Calculated properties

We ran PET-MAD-S 1.6 (machine-learned potential) on rhombohedral ordered In₀.₅Ga₀.₅P₀.₂₅As₀.₇₅ [R3m] and found that its formation enthalpy is -0.37 eV per atom.
When the (110) antifluorite magnesium plumbide surface (film 9.8 angstroms in thickness) is calculated with DFT-r2SCAN, the valence band maximum below the vacuum level is 3.70 eV.
We ran MACE-MPA-0 (machine-learned potential) on trigonal potassium tellurite (K₂TeO₃) [P3̄] and found that its formation enthalpy is -1.66 eV per atom.
When Li4AlTaO6 [Amm2] is calculated with SevenNet-0 (machine-learned potential), the wavenumber of the lowest-lying optical phonon at the Brillouin zone centre (negative if imaginary) is 140.0 cm^-1.
When the (112̄0) WC-type niobium mononitride surface (film 7.3 angstroms in thickness) is calculated with r²SCAN+SOC, the vacuum work function is 4.11 eV. In the lab, NbN (phase not stated) shows a work function of 3.92 eV.
When HfTaS2Se2 [P2/m] is calculated with DFT (LDA), the calculated energy gap is 0.00 eV.
When neutral antisite S on the Sn sublattice in monoclinic ZrSnS₄ [Pc] (24-site supercell, all Δμ = 0 relative to the elemental phases) is calculated with PET-MAD-S 1.6 (machine-learned potential), the formation energy E_f is 2.56 eV.
When the (100) monoclinic Fe₅Ni₂ surface [C2/m] (film 12.2 angstroms in thickness) is calculated with DFT-PBEsol, the γ_surf is 2.70 J m-2.
We ran DFT-PBEsol on neutral antisite Sn on the Ge sublattice (site 1 of 5) in orthorhombic ordered Sn₀.₁Si₀.₄Ge₀.₅ [Imm2] (30-site supercell, all Δμ = 0 relative to the elemental phases) and found that its formation energy E_f is 0.30 eV.
We ran DFT-r2SCAN on S substituting for Cl in fluorite-type SrCl2 [Fm-3m] (1 in 16) and found that its a-axis lattice constant is 7.002 angstrom, its mean distance between the dopant and its 4 nearest neighbours is 3.049 angstrom and its ΔV/V (per-atom volumes) is 0.390 %.
We ran PET-OMat-S (machine-learned potential) on the (100) surface of IrCoSi2 [P21] (13.7 Å film) and found that its γ_surf is 1.95 J m-2.
We ran MACE-MPA-0 (machine-learned potential) on a substitutional In impurity at the Si site (site 9 of 9) in monoclinic CSi₃ [Pm] (1 out of 18) and found that its substitution energy is 0.71 eV.